Calculated properties

Q: What does r2SCAN+rVV10 give for Re2SCl12 (P21/m)?
A: The conduction-band density-of-states effective mass is 12 m₀, the effective density of states for electrons at T = 300 K is 1e+21 per cm³, the spacing of the two lowest conduction bands in the spin channel of the CBM is 0.03 eV, the hole eff. mass is 49 m₀, the valence-band density-of-states effective mass is 21 m₀ and the effective DOS N_v (T = 300 K) is 2.4e+21 per cm³.